Computed values

crystal; symmetry; system; method; remark; result
W2MoO9; P-3m1; +3% biaxial strain in the (0001) plane, other dimensions held; PET-OMat-S (machine-learned potential); -; "total energy per atom referenced to zero strain 35.12 meV atom⁻¹; mean biaxial stress (tension positive) 12.39 GPa"
tetragonal AuNi2; I4/mmm, No. 139; spins alternating (100) planes; PBE; doubtful: it includes the strain energy of another functional's geometry; total energy minus that of the run with ferromagnetic starting moments 33.86 meV per Ni atom